Calculated properties

r2SCAN meta-GGA run on TaNi2Al2Ge (space group I4/mmm) (remark: doubtful: the cell and its end members may not have kept one structure) finished: energy of mixing from TaNi2Al3 and TaNi2Ge3 in the P4/mmm structure = -49.31 meV/atom
SCAN run on Ta2Ni4AlGe5 (space group I4/mmm) (remark: doubtful: it includes the strain energy of another functional's geometry) finished: energy of mixing from TaNi2Al3 and TaNi2Ge3 in the P4/mmm structure = -30.82 meV/atom